Fe8Co7Ni (P4/mmm) (-2% (001) biaxial strain) was studied in DFT (PBE), where its net magnetic moment μ equals 2.2 μB per atom.
Within DFT-LDA, Mo3ReS4Se4 (P3m1) is found to have a net magnetic moment μ of 0.0 μB per atom.
GdPtAu3B (P6/mmm) was studied in PBE+U, where its net magnetic moment μ equals 1.2 μB per atom.
Within DFT (PBE), CrAl2N3 (Pmmn) (on the lattice of TiAl2N3) is found to have a net magnetic moment μ of 0.5 μB per atom.
BaTa2V2O11 (R-3m) was studied in PBE+U, where its net magnetic moment μ equals 0.0 μB per atom.
Within WC, Cr2HfTiN4 (P2/m) (+2.4% shear strain between [100] and [010]) is found to have a net magnetic moment μ of 0.5 μB per atom.
Within LAK, GdYPt2Sn2 (R3m) is found to have a net magnetic moment μ of 1.4 μB per atom.
RuCo (Cmmm) was studied in DFT (PBE), where its net magnetic moment μ equals 1.2 μB per atom.
Within PBE+D3(BJ), VPtTe4 (P2/m) (-3% (100) biaxial strain) is found to have a net magnetic moment μ of 0.3 μB per atom.
MnSe (R-3m) (-1% biaxial strain in the (0001) plane) was studied in vdW-DF, where its net magnetic moment μ equals 0.0 μB per atom.
KCoInF6 (Imma) was studied in PBE+U, where its net magnetic moment μ equals 0.3 μB per atom.
spinel manganese dioxide (AFM, alternating (001) planes) was studied in DFT (PBEsol), where its net magnetic moment μ equals 0.0 μB per atom.